Simulation summary

[DFT-PBEsol] Au2LiMg3 (P-3m1): density = 7.583 g/cm³, mean distance to the nearest neighbour = 2.776 Å, lattice constant a = 4.598 Å, lattice constant c = 5.667 Å, mean distance from Au to its 8 nearest neighbours = 2.814 Å, mean distance from Li to its 8 nearest neighbours = 2.846 Å
[DFT-PBE] GaInLi2Se4 (Pm): density = 4.167 g/cm³, mean distance to the nearest neighbour = 2.455 Å, mean distance from In to its 4 nearest neighbours = 2.666 Å, mean distance from Ga to its 4 nearest neighbours = 2.514 Å
[DFT-PBE] HfMn2Sb2Ta3 (Pm): density = 12.65 g/cm³, mean distance to the nearest neighbour = 2.649 Å, lattice constant a = 5.134 Å, lattice constant b = 5.310 Å, lattice constant c = 5.175 Å, β of the conventional cell = 91.47 °
[DFT-PBE] Al4As6In3P (Cm): density = 4.339 g/cm³, mean distance to the nearest neighbour = 2.494 Å, lattice constant a = 13.79 Å, lattice constant b = 4.163 Å, lattice constant c = 12.51 Å, β of the conventional cell = 95.80 °
[DFT-PBE] BiCl12Cs4Nb (R-3m): density = 3.114 g/cm³, mean distance to the nearest neighbour = 2.772 Å, lattice constant a = 7.766 Å, lattice constant c = 38.55 Å, mean distance from Cl to its nearest neighbour = 2.558 Å
[DFT-PBEsol] scandium orthotantalate (ScTaO4) (P21): density = 7.425 g/cm³, mean distance to the nearest neighbour = 2.013 Å, lattice constant a = 4.999 Å, lattice constant b = 5.059 Å, lattice constant c = 5.202 Å, β of the conventional cell = 99.71 °
[DFT-PBEsol] SnGeSi10 (Pm): density = 3.071 g/cm³, mean distance to the nearest neighbour = 2.371 Å, lattice constant a = 6.788 Å, lattice constant b = 3.917 Å, lattice constant c = 9.601 Å, β of the conventional cell = 90.06 °
[DFT-PBEsol] GeHf2N8Si2Sn (Pm): density = 6.258 g/cm³, mean distance to the nearest neighbour = 1.847 Å, lattice constant a = 8.176 Å, lattice constant b = 3.174 Å, lattice constant c = 8.321 Å, β of the conventional cell = 118.3 °
[DFT-PBEsol] ordered Sn0.2Si0.8 (C2): density = 3.416 g/cm³, mean distance to the nearest neighbour = 2.399 Å, lattice constant a = 12.58 Å, lattice constant b = 5.651 Å, lattice constant c = 8.898 Å, β of the conventional cell = 134.8 °
[DFT-PBE] GeO4Ti (I41md): density = 4.981 g/cm³, mean distance to the nearest neighbour = 1.918 Å, lattice constant a = 6.437 Å, lattice constant c = 5.938 Å, mean distance from Ge to its 6 nearest neighbours = 1.930 Å, mean distance from Ti to its 6 nearest neighbours = 1.970 Å
[DFT-PBEsol] GaIn3P2Sb2 (Amm2): density = 5.271 g/cm³, mean distance to the nearest neighbour = 2.562 Å, lattice constant a = 4.282 Å, lattice constant b = 8.655 Å, lattice constant c = 12.23 Å, mean distance from Sb to its 4 nearest neighbours = 2.734 Å
[DFT-PBE] Al8Nb2Ti (C2/m): density = 4.189 g/cm³, mean distance to the nearest neighbour = 2.728 Å, lattice constant a = 9.513 Å, lattice constant b = 3.846 Å, lattice constant c = 10.01 Å, β of the conventional cell = 103.3 °